formula	space group	system	theory	surface energy γ [J/m²]
Zn4O(BO3)2	F4132	(311) surface plane	DFT-r2SCAN	0.87